DFT results

| crystal | space group | case | method | remark | DOS within ~0.4 eV of EF [states/eV per atom] |
|---|---|---|---|---|---|
| Ti4O | Pmmm | neutral O vacancy (site 1 of 3), 30-atom cell | GGA-PBEsol | doubtful: the average over energy may be far from the value at the Fermi level itself, and can even change the other way | 0.775 |
| AlFe4Si3 | P4/mmm | substitutional tin impurity at the aluminum site, 1 of 4 replaced | HISS | - | 0.120 |